With DFT (LDA), we obtain for monoclinic Pd2Au3Ag (C2/m, #12) (remark: doubtful: it includes the strain energy of another functional's geometry) a formation energy of -0.03 eV atom⁻¹.
With DFT-r2SCAN, we obtain for NbMoN2 (P-6m2) a lattice constant a of 2.915 angstrom and a c lattice constant of 11.38 angstrom.
With PBE+D3(BJ), we obtain for the (11-20) face of rhombohedral cesium hexafluorobismuthate (R-3, #148) (4.1 Å film) an E_vac − E_CBM of 6.38 eV.
Calculations on a thin film exposing the (100) face of TiPt (about 9 Å thick, with Pd for the outermost Pt) with DFT-PBEsol yield an average DOS within approximately ±0.2 eV of the Fermi level of 1.258 states/eV per atom.
With DFT-PBE, we obtain for AlGa3O6 (Cm) (remark: doubtful: it includes the strain energy of another functional's geometry) a Ga2O3–Al2O3 mixing energy (C2/m endmembers as reference) of 13.88 meV per atom.
Calculations on Ga2NP (R3m) with DFT-PBE yield a lattice constant a of 3.561 angstrom, a c lattice constant of 17.66 angstrom, a ρ of 4.736 g/cm3, a mean nearest-neighbour distance of 2.089 angstrom and a shortest interatomic distance d_min of 1.974 angstrom.
With PET-OMat-S (machine-learned potential), we obtain for the (001) surface of FeCo2Se4 (C2/m) (5.4 Å film) a specific surface energy of 0.57 J/m^2.
With optB88-vdW, we obtain for the (001) face of monoclinic TiGeO4 (P21/c, #14) (9.8 Å film) an E_vac − E_CBM of 5.00 eV.